Crystal & Case & Theory & Remark & Average Bader charge per adsorbate at a coverage of 4.2 nm⁻² [e] & Work function Φ at 4.9 nm⁻² [eV] & Average Bader charge per adsorbate at a coverage of 4.9 nm⁻² [e] & Work function Φ at 5.6 nm⁻² [eV] & Average Bader charge per adsorbate at a coverage of 5.6 nm⁻² [e] \\
\hline
CH3CH(CH3)O(ads) on Ti5Si3(0001), mixed Si–Ti termination & slab cell with a surface area of 1.44 nm² & rev-vdW-DF2 & the program warned about an electronic state & -0.65 & 3.02 & -0.63 & 3.11 & -0.62 \\